Calculated properties

Within DFT (PBEsol), the band of the Ru-C stretch of CH bonded to two C and Ru (mixed with the antisymmetric Ru-C stretch of C bonded to two C and three Ru; one mode per cell) at the reacting site after the step RuCp2 → C10H9Ru* + H* (RuCp2 dissociates at a C-H bond of a ring) on Ru(0001) surface with a (2×2) overlayer of O in hcp hollows at 0.25 ML coverage (simulation cell of 1.0 nm²) (remark: not checked against measurements; the product may have lower forms) is found to have a per-cell infrared absorption intensity for light polarized normal to the surface of 7.4 km/mol.
The band of the in-plane vibration of H bonded to three Mo (mixed with the up-and-down vibration of H bonded to three Mo; the 2nd highest in wavenumber of 3 such; one mode per cell) at the reacting site before the step SiH2* → SiH* + H* (earlier: SiH4 dissociates at its bond to H, then the fragment gives H to the face) on pristine Mo(110) slab (simulation cell of 1.1 nm²) was studied in DFT (PBEsol) (remark: not checked against measurements), where its per-cell infrared absorption intensity for light polarized normal to the surface equals 0.0 km/mol.
The band of the bend of OH bonded to two Hf (the 2nd highest in wavenumber of 7 such; one mode per cell) at the reacting site before the step O-H* + O-Hf(OH)3* → (O)2Hf(OH)2* + H2O (earlier: HfCl4 binds at O-H and loses Cl as HCl, then H2O replaces the grafted group's Cl with OH, releasing HCl (three times)) on hydroxylated monoclinic HfO2(-111), with 2.3 terminal OH and 2.3 bridging OH per nm² (1.3 nm² cell) was studied in DFT (PBEsol) (remark: not checked against measurements), where its per-cell infrared absorption intensity for light polarized normal to the surface equals 16 km/mol.
The band of the Si-O stretch of OH bonded to Si (mixed with the bend of OH bonded to Si; motion of the slab's own bonds; 5 modes per cell) at the reacting site before the step O-H* + InMe3 → O-InMe2* + CH4 on α-cristobalite SiO2(101) with 4.9 single silanols per nm² (1.6 nm² cell) was studied in rev-vdW-DF2 (remark: not checked against measurements), where its per-cell infrared absorption intensity for light polarized normal to the surface equals 320 km/mol.
Within DFT (PBEsol), the band of the bend of SiH bonded to three Si (2 modes per cell) at the reacting site before the step H* + H* → H2(g) (at neighbouring atoms of two dimers in one row (Si-H and Sn-H)) on H/Si(001)-(2×1) (simulation cell of 2.4 nm²) (remark: not checked against measurements) is found to have a per-cell infrared absorption intensity for light polarized normal to the surface of 0.1 km/mol.
Within rev-vdW-DF2, the band of the rock of NH2 bonded to Si (mixed with the wag of NH2 bonded to Hf and Si; the higher in wavenumber of 2 such; 2 modes per cell) at the reacting site after the step N-H* + HfBr4 → N-HfBr3* + HBr on β-phase Si₃N₄ (0001) surface with areal densities of 6.0 NH₂/nm² and 6.0 NH/nm² (simulation cell of 1.5 nm²) (remark: not checked against measurements; the product may have lower forms) is found to have a per-cell infrared absorption intensity for light polarized normal to the surface of 3.4 km/mol.
The band of the O-H stretch of OH bonded to two Al (the lower in wavenumber of 2 such; one mode per cell) at the reacting site before the step O-H* + RuCp2 → O-Ru(C5H5)* + CpH on hydroxylated (0001) surface of α-Al₂O₃ at a bridging OH coverage of 15.3 nm⁻² (simulation cell of 1.4 nm²) was studied in DFT (PBEsol) (remark: not checked against measurements; rough, from few k-points), where its per-cell infrared absorption intensity summed over x and y in the surface plane equals 27 km/mol.
Within r²SCAN+rVV10, the band of the rock of CH3 bonded to N (the lower in wavenumber of 2 such; 3 modes per cell) at the reacting site after the step O-H* + Hf(NEtMe)4 → O-Hf(NEtMe)3* + HNEtMe on fully passivated Ge(100)-2×1 with one OH on each dimer atom along one side of the row and one H on each along the other (simulation cell of 1.3 nm²) (remark: not checked against measurements; the product may have lower forms) is found to have a per-cell infrared absorption intensity for light polarized normal to the surface of 0.3 km/mol.
Within rev-vdW-DF2, the band of the Mo-O stretch of O bonded to Mo and two Zr (one mode per cell) at the reacting site after the step MoO2Cl2 → MoO2Cl* + Cl* on bare m-ZrO₂(-111) (simulation cell of 1.3 nm²) (remark: not checked against measurements; the product may have lower forms) is found to have a per-cell infrared absorption intensity for light polarized normal to the surface of 38 km/mol.
The band of the symmetric N-C stretch of CH3 bonded to N (one mode per cell) at the reacting site before the step O-H* + O-SiMe2(NMe2)* → (O)2SiMe2* + HNMe2 (earlier: SiMe2(NMe2)2 binds at O-H and loses NMe2 as HNMe2) on amorphous InGaZnO₄ with 6.9 OH/nm² (simulation cell of 1.2 nm²) was studied in DFT (PBEsol) (remark: not checked against measurements; one small patch, and a learned potential made the glass), where its per-cell infrared absorption intensity for light polarized normal to the surface equals 16 km/mol.